Within harmonic transition-state theory on r2SCAN+rVV10//rev-vdW-DF2, the reaction Ni(acac)* + H* → Ni* + Hacac* on Ni(111) (Hacac: acetylacetone (enol), acac: acetylacetonate) (remark: the same calculation in rev-vdW-DF2 missed its lab check on barriers; the saddle is only one stage's, and another may be higher; DFT didn't follow the whole path) is found to have a log10 of the forward rate constant in s⁻¹ (200 °C, per site at unit coverages) of -3.5, a log10 of the forward rate constant in s⁻¹ (300 °C, per site at unit coverages) of -0.9, a log10 of the forward rate constant in s⁻¹ (400 °C, per site at unit coverages) of 1.0 and a log10 of the backward rate constant in s⁻¹ (300 °C, per site at unit coverages) of 9.6.
Within r2SCAN+rVV10//rev-vdW-DF2, Pt3I8 (P41212) (remark: not checked against measurements) is found to have a harmonic free energy of formation at 200 °C (from solid Pt and I2 gas at 1 bar) of -0.174 eV/atom, a harmonic free energy of formation at 300 °C (from solid Pt and I2 gas at 1 bar) of -0.117 eV/atom and a harmonic free energy of formation at 400 °C (from solid Pt and I2 gas at 1 bar) of -0.061 eV/atom.
electron ionization of gaseous GeF(NH2)2 with neutral loss of GeF(NH2) to leave NH2⁺ and 2 free electrons was studied in ωB97M-V//ωB97X-D3(BJ) (remark: not checked against measurements), where its thermochemical threshold energy at 0 K equals 12.41 eV.
A C atom (in CH3O3S; bonded to 3 H and S) of the adsorbed product of the step OH* + MeSO3H → O3SMe* + H2O on hydroxylated (0001) surface of α-Al2O3 with a bridging OH density of 15.3 nm⁻² (surface coverage 0.73 nm⁻²) was studied in r2SCAN ΔSCF on r2SCAN+rVV10 geometries (remark: not checked against measurements; the product may have lower forms), where its core-level C 1s binding-energy shift (relative to C bonded to 3 H and S in gaseous MeSO3H) equals -2.32 eV, its initial-state part of the C 1s shift (relative to C bonded to 3 H and S in gaseous MeSO3H) equals -1.25 eV and its final-state (screening) part of the C 1s shift (relative to C bonded to 3 H and S in gaseous MeSO3H) equals -1.07 eV.
the gas-phase ion-pair formation e⁻ + TeHEt → TeH⁻ + C2H5⁺ + e⁻ was studied in PBE0-D3(BJ)//ωB97X-D3(BJ) (remark: not checked against measurements), where its thermochemical threshold energy at 0 K equals 8.28 eV.
Pb on Ge's site in zinc-blende GeSi (F-43m) (ordered model, neutral, 1e20 defects/cm³) was studied in r2SCAN + T-matrix and Boltzmann transport (remark: this method missed its lab check; the real, disordered material conducts heat much less well), where its mean phonon-defect scattering rate from the force-constant change alone (0.5 THz) equals 0.0015 ns⁻¹, its mean phonon-defect scattering rate from the force-constant change alone (1 THz) equals 0.024 ns⁻¹, its mean phonon-defect scattering rate from the force-constant change alone (1.5 THz) equals 0.15 ns⁻¹, its mean phonon-defect scattering rate from the force-constant change alone (2 THz) equals 0.98 ns⁻¹, its mean phonon-defect scattering rate from the force-constant change alone (3 THz) equals 40 ns⁻¹ and its mean phonon-defect scattering rate from the force-constant change alone (4 THz) equals 22 ns⁻¹.
the gas-phase dissociative electron attachment e⁻ + WSCl → WS⁻ + Cl was studied in ωB97M-V//ωB97X-D3(BJ) (remark: not checked against measurements; includes a large, rough spin-orbit shift; a ground state's spin is unsure), where its thermochemical threshold energy at 0 K equals 3.05 eV.
Within PBEsol ΔSCF on r2SCAN geometries, a silicon substitutional on zinc complexed with a tin substitutional on zinc (SiZn–SnZn) in wurtzite zinc oxide (P63mc) (charge +2, atom: Sn with 4 O at 2.10 to 2.58 Å, part of the defect) (remark: such values missed their lab check, which had only other elements) is found to have a core-level Sn 3d binding-energy shift (relative to Sn on Zn's site at charge +2) of -1.27 eV.